First-principles data

rev-vdW-DF2 run on CHC(ads) on Si-terminated MoSi2(112), tetragonal phase finished: net Bader charge on the adsorbate = -2.29 e, work function change on adsorption (one adsorbate per 1.24 nm²) = -0.03 eV, highest harmonic wavenumber of the adsorbate = 3001 cm-1
rev-vdW-DF2 run on CHCHC(CCH)CHC adsorbed on Ru(10-15) finished: net Bader charge on the adsorbate = -1.52 e, work function change on adsorption (one adsorbate per 1.35 nm²) = -0.23 eV, highest harmonic wavenumber of the adsorbate = 3038 cm-1
rev-vdW-DF2 run on SiH3SiHSiH3(ads) on NbSi2(10-12) with Si termination (remark: some starts fell apart, so it may be short-lived) finished: net Bader charge on the adsorbate = -0.69 e, work function change on adsorption (one adsorbate per 1.53 nm²) = -0.39 eV, highest harmonic wavenumber of the adsorbate = 2176 cm-1
rev-vdW-DF2 run on SiH3SiH2SiH2 adsorption on Ru/Si-terminated CsCl-type RuSi(110) (remark: an adsorbate has partly split) finished: net Bader charge on the adsorbate = 0.68 e, work function change on adsorption (one adsorbate per 0.97 nm²) = 0.03 eV, highest harmonic wavenumber of the adsorbate = 2122 cm-1